tetragonal Pt2SeS in P4/mmm | HSE (remark: doubtful: it includes the strain energy of another functional's geometry) | E_f -0.03 eV/atom
tetragonal PtTi in P4/mmm | PET-OMAD-S (machine-learned potential) | E_f -0.93 eV/atom